{"compound": "Cu₂Ag", "space_group": "Cmcm", "system": "lattice parameters set to Cu₂In values", "method": "PBEsol", "electronic DOS in a window of about ±0.2 eV centered on the Fermi energy [states/eV per atom]": 0.328, "Drude ħω_p (rms average over x, y and z) [eV]": 7.611, "⟨ρλ⟩ (orientational average) [10⁻¹⁶ Ω m²]": 8.752}
{"compound": "Ba₂FeSbO₆", "space_group": "Fm-3m", "method": "HSE06", "remark": "not the ground state", "electron effective mass m* [m0]": 0.58}
{"compound": "CuAgZnSiSTe₃", "space_group": "P1", "method": "HSE06", "highest Gamma-point phonon wavenumber of the calculated cell [cm^-1]": 445.1, "ΔH_mix relative to Cu₂ZnSiSTe₃ (Cm) and Ag₂ZnSiSTe₃ (Cm) [meV atom⁻¹]": 5.548}
{"compound": "InGa₆P₅As₂", "space_group": "R3m", "method": "optB86b-vdW", "calculated bandgap energy [eV]": 0.36}
{"compound": "Cl", "space_group": "Cmce", "method": "HSE06+D3", "calculated minimum direct band gap [eV]": 4.358}
{"compound": "Ga₄NAs₂Sb", "space_group": "I-42m", "system": "at 1.5 GPa", "method": "PBEsol", "atomic volume [Å3/atom]": 19.9}
{"compound": "CsRbLiInH₆", "space_group": "P3m1", "system": "biaxially strained by -1.6% in the (0001) plane", "method": "r2SCAN", "lattice parameter along the a axis [Å]": 6.107, "lattice parameter c [Å]": 5.138, "ρ_calc [g/cm^3]": 3.464, "⟨dNN⟩ [Å]": 2.185, "shortest Li nearest-neighbour distance [Å]": 2.044, "distance from Li to its farthest first-shell neighbor [Å]": 2.050}
{"compound": "Ta₂Ir", "space_group": "I4/mmm", "method": "PBEsol", "enthalpy of formation [eV/atom]": -0.31}
{"compound": "Co₂NiSi₃P₆", "space_group": "C2", "system": "at 4 GPa", "method": "r2SCAN", "distance from P to its farthest first-shell neighbor [Å]": 2.241, "volumetric change [%]": -3.030}
{"compound": "Na₂MnSnS₄", "space_group": "I-4", "system": "biaxially strained by +2% in the (001) plane", "measured": "unstrained NaSn0.5Mn0.5S2 (alloy, trigonal, R-3m): band gap = 0.7 eV", "method": "HSE06", "calculated bandgap energy [eV]": 2.97}
{"compound": "MgZnCdHgSe₄", "space_group": "I-4", "method": "MACE-MPA-0 (machine-learned potential)", "lowest zone-center optical phonon frequency (negative if imaginary) [cm^-1]": 35.94}
{"compound": "ZnGa₂S₂Te₂", "space_group": "P1", "method": "r2SCAN", "atomic volume [Å3/atom]": 25.8}